Formula	Functional	Remark	Intrinsic activation energy of the surface step, from the adsorbed reactant [eV]	Ea,app (from the gas-phase reactant) [eV]
CH3CH(CH3)CH2CH(CH3)CH3* → CH3CH(CH3)CH2C(CH3)CH3* + H* on Ru(0001)	rev-vdW-DF2	this method missed its lab check	0.82	0.06